crystal & space group & case & functional & remark & result \\
\hline
Ta$_2$C & P$\bar{3}$m1 & bound Cl–vacancy pair, with the vacancy on the Ta site,, Cl next to 3 Ta and 3 C, including the vacancy's formation, Cl taken from HCl with release of H2, removed Ta referred to the pure element & r2SCAN & not checked against measurements & solution energy E$_{sol}$ excluding zero-point energy 5.08 eV; E$_{sol}$ (with ZPE) 5.09 eV \\
InAs (F-43m) with F on 3.12% of the As sites (5.6×10²⁰ cm⁻³) & - & periodic array of neutral dopants, at the undoped r2SCAN+rVV10 lattice, second-lowest competing form, site symmetry -43m & r2SCAN & not checked against measurements & energy relative to the favored configuration with site symmetry mm2 0.68 eV; mean nearest-neighbour distance of fluorine 2.461 angstrom; F off-center displacement 0.00 angstrom \\
monoclinic HfO2 & P21/c & La on Hf's site next to interstitial Cu, charge +1, spin 1/2, about C1 symmetry, nucleus: Cu with 4 O at 1.91 to 1.92 Å and 2 Hf at 2.56 Å, part of the defect and with the most spin & HSE06 & transition-metal guests' couplings missed their lab check; much of the isotropic part may be the PAW potential's error; the orbital term is left out, and may be large & isotropic ⁶³Cu HFCC -377 MHz \\
the aqueous cleavage of the Si-Ge bond of SiH2(OH)-GeH3 (a cluster model of SiGe) by HF with H3O⁺ & - & 3 further explicit waters, etchant at 1 mol/L, its parts already together, associative path & ωB97M-V/SMD//B3LYP-D4 & this method missed its lab check; the change with temperature is unreliable; ωB97M-V's barriers for Ge and SiGe are far above those from measured etch rates & Gibbs free energy barrier at 80 °C (largest rise from the reactants or any preceding minimum) 93.0 kJ mol⁻¹; log10 of the pseudo-first-order Eyring rate constant per bond in s⁻¹ at 80 °C and 1 mol/L preassociated etchant -0.9 \\
bare (110) surface of GaSb & - & etch step *SbH + HCl(g) → Cl (on 1 Ga) + *SbH-H (HCl splitting its H-Cl bond; once the site has reacted with 1 HCl), 1.58 nm² cell & rev-vdW-DF2//r2SCAN+rVV10 & not checked against measurements & pre-reaction adsorption energy (negative = favorable) -0.57 eV; reaction energy ΔE$_r$ (product relative to isolated reactants) -0.42 eV \\
short-circuited metal-insulator-metal stack (metal: Mo(110), insulator: wurtzite Al$_{0.67}$Sc$_{0.33}$N(0001)) & - & 8 cation planes thick, ordered alloy with zigzag chains of the rarer cation, bcc Mo strained to fit the film, abrupt single-domain model, with Hf in place of all the outermost cations at its top interface, polarized away from the top interface & r2SCAN+rVV10 & not checked against measurements & n-type Schottky barrier shift at the top interface with respect to the stoichiometric case -0.12 eV \\
B at the Σ5 (001) twist grain boundary in fcc Ir & - & interstitial, 2.71 solute atoms per nm² & PBEsol + SOC + Landauer transport & the same calculation in r2SCAN missed its lab check on pure metals' clean boundaries; may not be converged & change in specific resistance relative to the clean grain boundary 0.029 fΩ m²; AR 0.641 fΩ m²; mean electron reflectivity 55.2 %; Landauer–Büttiker conductance per unit area 0.8614 ×10¹⁵ S/m² \\
wurtzite GaN & P63mc & As on N's site next to Mn on Ga's site, charge 0, spin 2, about C3v symmetry & r2SCAN on HSE06 geometries & - & sum of As atomic spin populations -0.15 electrons; sum of Ga atomic spin populations 0.10 electrons; sum of Mn atomic spin populations 3.79 electrons; sum of N atomic spin populations 0.26 electrons \\
α-quartz SiO2 & P3221 & Zr on Si's site next to Zr on Si's site, charge -1, spin 1/2, about C1 symmetry, nucleus: O with 2 Si at 1.61 to 1.62 Å, 3.58 Å from the atom with the most spin & r2SCAN on HSE06 geometries & a lower, rearranged state exists & ¹⁷O quadrupole coupling constant -4.99 MHz; site spin magnetisation (Voronoi-cell integration) 0.021 electrons \\
formation of (CH$_3$)$_3$CNH* and H* from (CH$_3$)$_3$CNH$_2$* on the Mo(110) slab with EtCp preadsorbed at a surface density of 2.3 nm⁻² & - & 1.75 nm² cell & RPBE//rev-vdW-DF2 & the clean surface's cell may differ in width & change in apparent activation energy relative to the clean surface, both measured from the gas phase 1.13 eV \\
alpha-Al$_2$O$_3$ & - & ($\mathrm{Ca_{Al}}$ + $\mathrm{Si_{Al}}$) complex, charge +1, spin 1/2, about C1 symmetry, nucleus: O with 3 Al at 1.86 to 1.94 Å, 1 O at 2.12 Å and 1 Ca at 2.13 Å, 2.12 Å from the atom with the most spin & PBEsol on HSE06 geometries & - & ¹⁷O A$_{iso}$ -47.7 MHz; electron–nuclear dipolar coupling constant T for ¹⁷O (A∥ = A$_{iso}$ + 2T) -58.8 MHz; ¹⁷O quadrupole coupling constant -4.76 MHz; site spin magnetisation (Voronoi-cell integration) 0.363 electrons \\
amorphous SiCN:H dielectric whose H atomic fraction is 21% (represented by Si$_{46}$N$_{32}$C$_{26}$H$_{28}$) & - & reaction Si-N + H2 → Si-H + H-N of one molecule with one Si-N bond, at one 1.79 Å bond picked as typical, with the attacked Si bonded to 4 N, and the leaving N to 3 Si at angles of 115° and 124° to the bond & transition-state theory on r2SCAN+rVV10 & not checked against measurements; the glass is a bond-switching model; this glass's gap and easiest reactions may be those of defects; may be several orders of magnitude too high; no tunnelling or back reaction & log10 of the first-order rate constant in s⁻¹ at 25 °C for a molecule adjacent to the bond -20.0; log₁₀ of the pseudo-first-order rate constant per bond in s⁻¹, in equilibrium with gas at 1 bar and 25 °C -35.4 \\
lone vanadium atom on a free-standing one-layer 1H-MoSe$_2$ membrane with a small pore of two neighbouring missing Se columns & - & - & r2SCAN+rVV10 & this method missed its lab check & E$_{bind}$ at the most favourable binding site, free-atom reference, positive when bound 4.85 eV; energy at the penetration transition state, referenced to the free atom -3.99 eV; energy at the most stable site relative to bulk V 0.07 eV; energy change on moving one V atom from the bulk to the transition state for crossing the sheet 0.92 eV; energy of the lowest-energy site referenced to the adatom on the pristine sheet -2.87 eV; ΔE$_{TS}$ for passing through the sheet (ref. adatom on pristine sheet) -2.02 eV \\
ordered Hf$_{0.5}$Zr$_{0.5}$O$_2$ & Pc & ($\mathrm{Va_{O}}$ + $\mathrm{Va_{Zr}}$) complex, on the O site with 2 Hf + 1 Zr neighbours at a mean 2.11 Å, net spin 1 μB at charge +1 and 0 μB at charge 0, in a metastable form at charge 0 & HSE06 & such values missed their lab check & emission FWHM at 0 K for electron capture in charge state +1 0.62 eV \\
the reaction Rh(acac)(CO)2* → Rh(CH3C(O)CHC(CH2)O)(CO)2* + H* on Rh(211) precovered with 7.3 CO per nm² & - & 1.78 nm² cell, acac: acetylacetonate & RPBE//rev-vdW-DF2 & the barrier may be too high, as the path starts above the reactants' lowest state & transition-state level on the energy profile, with the gas-phase reactant as zero 2.38 eV \\
clean (010) surface of β-Ga$_2$O$_3$ & - & Hf atom (bonded to 3 N and C, and to 2 O of the surface) of intact adsorbed HfCp(NMe2)3, coverage 0.73 per nm² & r2SCAN on r2SCAN+rVV10 geometries & the surface is metastable, as it has a lower form; partly dissociated, with a bond stretched by over 18%; a bond of the surface opens & Bader charge on Hf in the ground state 2.48 e; Bader charge on Hf in the core-hole state, including the charge of the hole 2.44 e; Bader electrons gained by the adsorbate upon core-hole creation (overestimates the charge transfer) 0.39 \\
gaseous BMe2(NH3) & - & name: amminedimethylboron & G0W0@ωB97X-D3(BJ)//ωB97X-D3(BJ) & not checked against measurements & ionization energy of occupied level 7, counted from the highest, degenerate levels grouped 16.6 eV; ionization energy of occupied level 8, counted from the highest, degenerate levels grouped 18.7 eV; ionization energy of occupied level 9, counted from the highest, degenerate levels grouped 21.3 eV; ionization energy of occupied level 10, counted from the highest, degenerate levels grouped 22.0 eV; ionization energy of occupied level 11, counted from the highest, degenerate levels grouped 30.1 eV \\
Ga on Ti's site in amorphous Ti42C17N41 & - & mean over sites & RPBE on r2SCAN geometries & not checked against measurements; a learned potential made the glass; sites were chosen for an easy hop of the host's atom & vacancy binding energy, E$_b$, with a neighbouring Ti vacancy (positive if attractive) 0.30 eV \\
vacancy-compensated Tm-doped ZrO$_2$ in the antipolar Pbca structure, 6.25% Tm on cation sites, 1.56% V_O on O sites & - & stress-free, one quasi-random Zr30Tm2O63 cell & r2SCAN+rVV10 & - & unit-cell volume per cation site 33.96 Å^3 \\
adsorbate-free Cu (111) facet & - & surface Cu atom (bonded to 9 Cu, and to Br of the adsorbate; 0.1 Å above the adsorbate-free surface's top heavy atom; one of 6 alike) beside reacted GaBr3 (split into BrGa (on Cu) and 2 × Br (on Cu)), coverage 1.14 per nm² & RPBE ΔSCF on r2SCAN+rVV10 geometries & its lab check passed, but had no case like this; other products may be lower & Cu 2p3/2 binding energy (referenced to the Fermi level, calibrated to one measured line) 932.60 eV; Cu 2p3/2 binding energy shift relative to the substrate peak -0.21 eV \\
the aqueous oxidation of the Si-Si bond of SiH2(OH)-SiH3 (a cluster model of silicon) by ClO⁻ & - & 3 further explicit waters, etchant at 1 mol/L, one-step oxidation & ωB97M-V/SMD//B3LYP-D4 & this method missed its lab check & ΔE$_{elec}$ of the reactant complex vs. separated reactants -42.7 kJ mol⁻¹; electronic energy of the transition state relative to the separated reactants (2 Si-O bonds form, Si-Si breaks and O-Cl breaks) -31.7 kJ/mol; relative electronic energy of the product complex (separated reactants set to zero) -574.5 kJ mol⁻¹ \\
Si$_2$CN$_4$ & Aea2 & $\mathrm{Pt_{C}}$ defect & HSE06 & - & distance between Pt and its nearest neighbor N in the -2 charge state 1.79 angstrom; Pt displacement from the ideal lattice site, charge state -2 0.58 angstrom; distance between Pt and its nearest neighbor N in the -3 charge state 1.94 angstrom; Pt displacement from the ideal lattice site, charge state -3 0.80 angstrom; distance between Pt and its nearest neighbor N in the -4 charge state 1.99 angstrom; Pt displacement from the ideal lattice site, charge state -4 1.22 angstrom \\
c-BN & - & ($\mathrm{Si_{B}}$ + $\mathrm{Va_{N}}$) complex, charge 0, spin 1, about C3v symmetry, nucleus: N with 4 B at 1.54 to 1.57 Å, 2.8 Å from the atom with the most spin, mean of 6 alike & r2SCAN on HSE06 geometries & - & site spin magnetisation (Voronoi-cell integration) 0.041 electrons \\
reaction Ti(N(CH3)2)3(Cp)* → Ti(cyclo[CCHCHCHCH])(N(CH3)2)3* + H* on Si-terminated C54-TiSi2(111) precovered with 7.7 CH3 per nm² & - & 1.82 nm² cell & harmonic transition-state theory on optB88-vdW//rev-vdW-DF2 & the same calculation in rev-vdW-DF2 missed its lab check on clean surfaces' barriers; the surface itself rearranges; an adsorbed state may be short-lived; the barrier may be too high, as the path starts above the reactants' lowest state; the layer rearranges into a higher form than its reference, and a lower one may exist; may be too fast, as any rise to the separated fragments isn't counted & log10 of the forward rate constant in s⁻¹ at 200 °C -21.0; log10 of the forward rate constant in s⁻¹ at 300 °C -15.5; log10 of the forward rate constant in s⁻¹ at 400 °C -11.6 \\
bare MgO(100) & - & reaction SiMe3(NMe2) → SiMe3* + NMe2* (dissociative adsorption), 1.41 nm² cell & RPBE//r2SCAN+rVV10 & r2SCAN+rVV10 missed its lab check on barriers; the saddle covers only part of the step & reverse barrier (largest rise from a minimum to a saddle) 0.16 eV \\
Ga-Zn-O in the amorphous phase (Ga:Zn at. ratio 5:1) & - & Zn atom (bonded to 4 O at 1.92 to 2.30 Å), defect-free, quenched sample 5 & HSE06 on r2SCAN geometries & such values missed their lab check; a learned potential made the glass; the sign means little, as η is near 1 & ⁶⁷Zn quadrupole coupling C_Q (eQV_zz/h) -27.1 MHz \\
cuprite Cu$_2$O & - & $\mathrm{Ag_{i}}$ defect, with the pure elements as reservoirs & r2SCAN with HSE06 band edges & a lower state may be missing; not checked against measurements & defect formation energy at mid-gap 2.35 eV; favored charge state for the Fermi level at the gap center 1 e \\
amorphous 3:2:1 indium-gallium-zinc oxide & - & O atom (neighbours Zn at 1.90 Å (which has 4 O), In at 2.08 Å (5 O), In at 2.10 Å (6 O)), defect-free, quenched sample 6 & r2SCAN & not checked against measurements; a learned potential made the glass & O 1s binding energy shift without final-state effects, relative to the O average in the defect-free film -0.81 eV \\
ordered Mg$_{0.25}$Zn$_{0.75}$Se & P$\bar{4}$3m & $\mathrm{Y_{Zn}}$ defect, an ordered alloy, with the pure elements as reservoirs & r2SCAN with HSE06 band edges & not checked against measurements & defect formation energy at mid-gap -2.09 eV; favored charge state for the Fermi level at the gap center 1 e \\
low-density amorphous structure of InGaZnO$_4$ at 4.75 grams per cubic centimetre & - & O atom (neighbours Ga at 1.90 Å (which has 5 O), Zn at 1.92 Å (4 O), In at 2.12 Å (5 O)), defect-free, quenched sample 5, 1 eV broadening, energy scale calibrated to ZnO's measured peak & r2SCAN with half a core hole & not checked against measurements; a learned potential made the glass & maximum cross-section σ$_{max}$ of the 1st of 4 O K-edge absorption peaks 1.21 Mb; O K-edge absorption cross section at the 2nd of 4 peaks 0.97 Mb; O K-edge XAS peak height (absolute cross section, 3rd of 4 peaks) 0.73 Mb; O K-edge NEXAFS peak height (absolute cross section, 4th of 4 peaks) 0.54 Mb \\
amorphous 10:1:1 indium-gallium-zinc oxide & - & O atom (neighbours In at 2.11 Å (which has 5 O), In at 2.18 Å (5 O), In at 2.19 Å (5 O), In at 2.25 Å (6 O)), defect-free, quenched sample 7, 1 eV broadening, energy scale calibrated to ZnO's measured peak & r2SCAN with half a core hole & not checked against measurements; a learned potential made the glass & maximum cross-section σ$_{max}$ of the 1st of 2 O K-edge absorption peaks 0.93 Mb; O K-edge absorption cross section at the 2nd of 2 peaks 1.00 Mb \\
F-passivated 2×1 Si(100) surface with each dimer atom capped by a single F & - & one impact of a neutral 25 eV Cl atom, incident along the normal, aimed at a point 0.1 Å from the highest Si atom, on a line that passes 0.59 Å from F 1.5 Å above the top and 0.10 Å from Si at the top, slab at 0 K, at the moment of the greatest force on the projectile & r2SCAN molecular dynamics & one trajectory, not a mean & instantaneous force on the projectile 24.9 eV/Å; r$_{NN}$(projectile–F) 1.35 angstrom; projectile position along the inward surface normal, with the highest host atom as zero -2.44 angstrom; projectile kinetic energy 13.40 eV \\